Computed values

formula	system	functional	remark	¹⁷O QCC (C_Q) [MHz]
amorphous InGaZnO4	O atom (bonded to 1 In and 2 Ga; 3.37 Å from the defect) at an O vacancy holding one H (charge -1; as H on metal; the missing O was bonded to 3 In and 1 Zn; nearest metals Zn at 1.6 Å, In at 1.9 Å, In at 2.4 Å, In at 2.4 Å and Ga at 3.5 Å)	LAK on r2SCAN geometries	such values missed their lab check; a learned potential made the glass; metals trap two of the electrons, and in HSE06 such forms are almost never as stable as charge +1	4.95